r2SCAN+rVV10 on rev-vdW-DF2 geometries run on ZrO2(-111) (monoclinic, clean surface), ordered monolayer of the phosphonic acid C11H26NO3P (R-PO(OH)2 → RPO3H* + H*, R = 11-aminoundecyl, H* on a surface anion), 4.51 molecules/nm², 2 per cell (remark: this kind of calculation missed its lab check; such changes were mostly too negative; a proton has passed between the heads, so the equation gives their average form) finished: work function shift relative to the uncoated surface, from the vacuum potential step in the absence of band bending = -1.16 eV
RPBE on rescaled r2SCAN geometries run on CuAl2 (I4/mcm, #140), substitutional-interstitial W-O pair (W on the Al site), θ phase, supercell of 96 sites, pair separation 3.59 Å, 1 common host neighbour, O coordinated by 4 Al (remark: not checked against measurements; the interaction reaches far, so further shells and periodic images may matter) finished: E_bind (> 0 attractive, < 0 repulsive) = 0.186 eV
HSE06 ΔSCF on HSE06+D3(BJ) geometries run on monolayer MoS2 capped with amorphous SiO2, Si atom (bonded to 4 O at 1.55 to 1.66 Å; 1.6 Å from the defect's centre; 2.4 Å into the amorphous SiO2 from the interface) at an O dangling bond (backed by one Si) (charge -1; 1.5 Å into the amorphous SiO2 from the interface) in a stack (remark: atoms' shifts narrowly missed their lab check; one small model of the interface; the frozen core made Si's shifts 12% too large in test molecules) finished: ΔBE(Si 2p) vs. the interior mean of defect-free amorphous SiO2 = -2.24 eV
DFT-r2SCAN run on Ti-substituted Pca2₁ HfO2, 6.25% of cation sites, uniform switching through the tetragonal structure, (001) film, ε_biax = +2%, one quasirandom Hf30Ti2O64 cell (remark: not checked against measurements; the tetragonal structure is no minimum here, so the path may pass by others) finished: ΔE between final and initial polarization states, E_final − E_initial, with dopants kept on their original sites = 2.8 meV per formula unit, spontaneous polarisation along c, taken as half the switched charge = 40.1 μC cm⁻²
DD-PBE0 on HSE06 geometries run on monoclinic HfO2 (P21/c), Si on Hf's site next to Sr on Hf's site, charge -1, spin 1/2, about C1 symmetry, nucleus: O with 3 Hf at 2.05 to 2.12 Å, 2.68 Å from the atom with the most spin (remark: this charge is never the stable one) finished: ¹⁷O Fermi contact term = -4.69 MHz, anisotropic ¹⁷O hyperfine coupling constant b (A∥ = a + 2b) = -3.23 MHz, ¹⁷O quadrupolar coupling constant CQ = -0.73 MHz, atomic spin population (Voronoi partitioning) = 0.018 electrons
RPBE//rev-vdW-DF2 run on H2* → 2 H* on NH-precovered Rh(111) (7.9 NH/nm²), A = 1.01 nm² (remark: not checked against measurements) finished: reaction energy E_rxn, non-interacting separate adsorbates = 0.34 eV
CCSD(T)//ωB97X-D3(BJ) run on gas-phase dissociative ionization e⁻ + PdCpF → PdCp⁺ + F + 2 e⁻ (remark: not checked against measurements; a ground state's spin is unsure) finished: reaction threshold energy from thermochemistry at 0 K = 10.73 eV
DFT-r2SCAN run on amorphous In-Ga-Zn oxide (In:Ga:Zn = 2:1:3), Zn atom (neighbours O at 1.88, 2.00 and 2.08 Å; H at 1.62 Å; nearest metal In at 2.82 Å; 1.62 Å from the defect) at interstitial H (charge -1; as H on metal; nearest metals Zn at 1.6 Å, In at 1.9 Å, Zn at 2.4 Å, Zn at 2.5 Å and Ga at 2.9 Å) (remark: such values missed their lab check; a learned potential made the glass; usually not the lowest form at this charge) finished: electric quadrupole interaction constant C_Q(⁶⁷Zn) = -27.7 MHz, electric-field-gradient (EFG) asymmetry η = 0.20
DFT-r2SCAN run on polar Pca2₁ Hf0.5Zr0.5O2 containing Pr on 6.25% of cation sites together with compensating O-site vacancies on 1.56% of O sites, fully relaxed, single Hf15Zr15Pr2O63 SQS (remark: not checked against measurements) finished: ⟨ε∞⟩ = 4.83
PBEsol ΔSCF on r2SCAN+rVV10 geometries run on half-monolayer (2×1) phase of O in triply coordinated sites on W(110), C atom (in C6H14N; bonded to 3 H and C; one of 4 alike) of the adsorbed product of the step SiH3(NiPr2) → SiH3* + NiPr2*, θ = 0.88 nm⁻² (remark: its lab check passed, but had no case like this; the product may have lower forms) finished: C 1s core-level binding energy relative to EF (calibrated against one experimental peak) = 284.34 eV
DFT-HSE06 run on alpha-Al2O3 (R-3c), Mg on Al's site next to a vacancy of Al, in its lowest form at each charge (remark: the spin is unsure; the pair may not be bound; the supercell may bias an open shell's anisotropy; its two charges lie on unlike sites or axes; not checked against measurements) finished: ε(-1/-2) − E_VBM at ΔV/V = -1.5% (hydrostatic) = 1.880 eV, ε(-1/-2) − E_VBM at ΔV/V = +1.5% (hydrostatic) = 1.712 eV, ε(-1/-2) − E_VBM at -2% biaxial (001) strain = 1.664 eV, (-1/-2) charge transition level above the VBM at -1% strain under uniaxial stress along [100], most favorable defect orientation = 1.800 eV, (-1/-2) charge transition level above the VBM at +1% strain under uniaxial stress along [100], most favorable defect orientation = 1.781 eV
harmonic transition-state theory on RPBE//rev-vdW-DF2 run on the reaction Ru(PhEt)(chd)* → Ru(PhEt)* + chd* on Ru(0001) precovered with 0.6 PhEt per nm², 1.59 nm² cell, PhEt: ethylbenzene, chd: 1,3-cyclohexadiene (remark: the barrier may be too high, as the path starts above the reactants' lowest state; may be too fast, as any rise to the separated fragments isn't counted; further bonds break past the saddle; the reactant is unbound in this method, so this means little) finished: 200 °C forward rate constant, log10(k/s⁻¹) = -27.9, 300 °C forward rate constant, log10(k/s⁻¹) = -20.4, 400 °C forward rate constant, log10(k/s⁻¹) = -15.2
ωB97M-V/SMD//B3LYP-D4 run on third intermediate in the aqueous cleavage of the Ta-O bond of TaO(OH)2-OTaO(OH)2 (a cluster model of Ta2O5) by acetic acid, 3 further explicit waters, etchant at 1 mol/L, a path on which the metal first binds the new group; at this point: with the bond whole and a new group other than water on the metal finished: Ta(central)–O(leaving) Wiberg index = 0.13, charge of the central Ta in Knizia's intrinsic atomic orbital scheme = 1.91 e, IAO-derived partial atomic charge on the O being displaced = -0.71 e
DFT-HSE06 run on Si-for-Ga substitution near the interface of pseudomorphic Al0.25Ga0.75N on GaN(0001), 4.2 Å into the Al0.25Ga0.75N from interface 1, the Ga face, (0001), of GaN against Al0.25Ga0.75N (remark: one site in one model; shallow levels aren't counted) finished: defect charge q stable over the whole GaN bandgap = 1 e
DFT-r2SCAN run on zinc-blende ZnS (F-43m), Si on S's site (remark: this charge state isn't settled) finished: Bader charge on Si for defect charge state q = +2 = 0.71 e, Bader charge on Si for defect charge state q = +1 = -0.12 e
DFT-PBEsol run on Ni3Al (Pm-3m, #221), L12, pulled along [100], free to relax laterally and in shear finished: ε_trans along [010] at ε_axial = +1% = -0.4 %, ε_trans along [010] at ε_axial = +2.5% = -0.9 %, ε_trans along [010] at ε_axial = +5% = -1.7 %, ε_trans along [010] at ε_axial = +7.5% = -2.4 %, ε_trans along [010] at ε_axial = +10% = -3.0 %